According to r2SCAN+rVV10, niobium trisulfide-I has an electron effective mass perpendicular to the bc plane of 0.31 m₀, an effective mass of electrons along the crystallographic b axis of 0.70 m₀ and a c-axis electron effective mass of 3.8 m₀.
At the r2SCAN+U+rVV10 level, RbAg2VBr6 (P1) shows a me* at 8° from [111] of 2.9 m₀, a me* at 9° from [1−10] of 5.0 m₀ and an effective mass of electrons at an angle of 18° to the normal of the ab plane of 10 m₀.
According to r2SCAN+rVV10, NaPbSI (R3m) has a me* in the ab plane of 0.52 m₀ and a c-axis electron effective mass of 0.41 m₀.
At the r2SCAN level, Cs2SrP2O7 (C2/c) shows an effective mass of electrons at an angle of 12° to the normal of the ab plane of 0.41 m₀, an effective electron mass at 12° to the a direction of 0.50 m₀ and an effective mass of electrons along the crystallographic b axis of 0.52 m₀.
At the r2SCAN level, Ge(SO4)2 (R3) shows a me* in the ab plane of 0.70 m₀ and a c-axis electron effective mass of 0.62 m₀.
According to r2SCAN, Cs3U2O6(PO4) (C2/c) has an effective mass of electrons along the crystallographic a axis of 21 m₀.
According to r2SCAN, Ba2BiAlO6 (R-3m) has a me* in the ab plane of 0.34 m₀ and a c-axis electron effective mass of 0.37 m₀.
According to r2SCAN+rVV10, C12H10MnN4O10 (C2/c) has a me* at 11° from [10−1] of 8.9 m₀, an effective mass of electrons along the crystallographic b axis of 11 m₀ and a me* at 4° from [101] of 11 m₀.
At the r2SCAN+rVV10 level, Cs3KTh2S6 (C2/m) shows an effective mass of electrons along the crystallographic b axis of 0.48 m₀, a c-axis electron effective mass of 0.61 m₀ and an electron effective mass perpendicular to the bc plane of 4.7 m₀.
According to r2SCAN, K2CdP2O7 (C2/c) has an effective mass of electrons along the crystallographic a axis of 0.50 m₀, an effective mass of electrons along the crystallographic b axis of 0.54 m₀ and a conduction-band effective mass normal to the (001) plane of 0.55 m₀.
At the r2SCAN+U level, GdTi2O5 (Pbam) shows an effective mass of electrons along the crystallographic b axis of 1.9 m₀, a c-axis electron effective mass of 3.4 m₀ and an effective mass of electrons along the crystallographic a axis of 5.2 m₀.
According to r2SCAN+U, AcCrAsO6 (C2) has a me* at 22° from the (100) plane normal of 19 m₀ and a me* at 21° from [10−1] of 30 m₀.
At the r2SCAN level, CaCu2O4 (Pmna) shows an effective mass of electrons along the crystallographic a axis of 0.75 m₀, a c-axis electron effective mass of 2.2 m₀ and an effective mass of electrons along the crystallographic b axis of 27 m₀.
According to r2SCAN+U, CrUF6 (C2/m) has a me* at 3° from the (100) plane normal of 1.0 m₀ and an effective electron mass at 3° to the c direction of 47 m₀.
According to r2SCAN+U, double perovskite CaMnTi2O6 (P42mc) has a me* in the ab plane of 0.71 m₀ and a c-axis electron effective mass of 8.1 m₀.
At the r2SCAN+U level, iron(III) selenate (Fe2(SeO4)3) (P21/c) shows an effective mass of electrons along the crystallographic a axis of 8.8 m₀, a conduction-band effective mass normal to the (001) plane of 32 m₀ and an effective mass of electrons along the crystallographic b axis of 35 m₀.
At the r2SCAN level, Na2CuPdF8 (Cmmm) shows a c-axis electron effective mass of 2.0 m₀ and an effective mass of electrons along the crystallographic b axis of 48 m₀.
At the r2SCAN+U level, SrFeRuO6 (P312) shows a me* in the ab plane of 4.7 m₀.
At the r2SCAN+rVV10 level, boron thiophosphate (BPS4) (I222) shows a c-axis electron effective mass of 0.79 m₀, an effective mass of electrons along the crystallographic b axis of 0.81 m₀ and an effective mass of electrons along the crystallographic a axis of 2.8 m₀.
According to r2SCAN+rVV10, C14H19N3O3 (P-1) has an effective mass of electrons along the crystallographic a axis of 2.4 m₀.
According to r2SCAN+rVV10, Ba2MgSnS5 (Cmc21) has an effective mass of electrons along the crystallographic a axis of 0.18 m₀, a c-axis electron effective mass of 0.34 m₀ and an effective mass of electrons along the crystallographic b axis of 0.68 m₀.
According to r2SCAN, CsY(SeO4)2 (P-3) has a me* in the ab plane of 0.62 m₀ and a c-axis electron effective mass of 0.73 m₀.
At the r2SCAN+U level, LaCeO2Cl2 (P4mm) shows a me* in the ab plane of 1.5 m₀ and a c-axis electron effective mass of 4.3 m₀.
According to r2SCAN+U, Ca2BiMnO6 (C2/m) has an effective mass of electrons along the crystallographic b axis of 0.95 m₀, a me* at 11° from [10−1] of 1.1 m₀ and a me* at 24° from [101] of 1.2 m₀.